Calculated properties

* Sn3Hf7O20 (space group Pc): r2SCANh ΔE_f -3.2 eV atom⁻¹
* MoZrBr2Cl6 (space group P2): r2SCAN+U+rVV10 volume 28 Å³ per atom
* mawbyite (PbFe2As2O10H2): DFT (r2SCAN) calculated density 5.32 g cm⁻³, E_hull (compound itself excluded from the hull) 13 meV atom⁻¹, E_coh 4.40 eV atom⁻¹; vs measured: PbFe2As2O10H2 (carminite, Cccm): density 5.46 g/cm³ (X-ray cell)
* CaTl2F4 (space group Pbam): hybrid DFT (HSE06) theoretical VBM–CBM gap 3.3 eV
* TcRuSr2O6 (space group Cmcm): DFT (r2SCAN) calculated density 6.37 g cm⁻³, E_hull (compound itself excluded from the hull) 11 meV atom⁻¹, E_coh 5.55 eV atom⁻¹
* MnCs2I4 (space group I-42m): r2SCAN+rVV10 calculated density 4.26 g cm⁻³, E_hull (compound itself excluded from the hull) 51 meV atom⁻¹, E_coh 2.90 eV atom⁻¹
* Ti4SnB4S (space group P-6m2): DFT (r2SCAN) shear modulus of elasticity 151 GPa, modulus of elasticity in tension 355 GPa
* Cr2F5 (space group P-1): DFT (PBE) net spin moment 0.0 Bohr magnetons per atom
* InAgTe2 (space group I-42d): DFT (r2SCAN) net spin moment 0.0 Bohr magnetons per atom
* PdGeTeO6 (space group C2): hybrid DFT (HSE06) theoretical smallest direct band-gap energy E_g,dir 2.33 eV
* Pd3Ni (space group R-3m): DFT (r2SCAN) shear modulus of elasticity 69 GPa, modulus of elasticity in tension 184 GPa
* ordered Ac2Te2.5S0.5 (space group P2_1/m): hybrid DFT (HSE06) theoretical VBM–CBM gap 1.1 eV